Calculated properties

When Sr11Ta3O18 [P321] is calculated with DFT-r2SCAN, the compression modulus is 97 GPa.